Calculated properties

[r2SCAN+rVV10//rev-vdW-DF2] bond-breaking step BH₃* → BH₂* + H* on bromine-precovered molybdenum (321), 7.2 Br nm⁻², surface cell area 1.11 nm² (remark: not checked against measurements): reaction energy for separately adsorbed reactants and products = -0.59 eV
[rev-vdW-DF2] RuF₅ on the (0001) surface of ruthenium precovered with 4.9 C₂H₅ species per nm², surface cell area 1.02 nm² (remark: the layer rearranges into a higher form than its reference, and a lower one may exist; the layer has a lower arrangement that the search missed; the search may have missed a lower arrangement of the layer): Bader net charge Q_ads = -1.71 e, change in surface work function after adsorption = 1.32 eV, ω_max of the adsorbate (harmonic) = 557 cm^-1
[binary-encounter-Bethe (BEB) theory on G0W0 levels//ωB97X-D3(BJ)] gaseous Si(SiH3)2, name: bis(silyl)silicon (remark: not checked against measurements): 10 eV total electron ionisation (EI) cross-section = 0.415 Å², 12 eV total electron ionisation (EI) cross-section = 1.42 Å², 15 eV total electron ionisation (EI) cross-section = 3.73 Å², 20 eV total electron ionisation (EI) cross-section = 7.49 Å², 30 eV total electron ionisation (EI) cross-section = 11.9 Å², 50 eV total electron ionisation (EI) cross-section = 14.0 Å²
[PBEsol + Kubo-Greenwood] Al₂Cu (I4/mcm), randomly placed In atoms on Al sites, Al-site fraction 37%, overall site fraction 24.8/100, no phonons, direction-averaged: residual resistivity ρ_0 = 5.3 micro-ohm cm, concentration-normalised residual resistivity of the defects = 0.21 μΩ cm per % of sites